ScCu₅ (F-43m, no. 216), lutetium replacing scandium, 1 of 4 replaced | optPBE-vdW | substitution energy: -0.10 eV